Calculated properties

1. charge-compensated Cd-doped HfO2, space group Pbcn (No. 60), 9.38% cation-site doping, 4.69% of O sites vacant, stress-free, one quasi-random Hf29Cd3O61 cell: r2SCAN+rVV10 effective number of nearest neighbors of Cd 4.9, mean Cd bond length 2.231 Å, effective number of nearest neighbors of Hf 5.6, mean Hf bond length 2.070 Å, effective number of nearest neighbors of O 2.9, mean O bond length 2.079 Å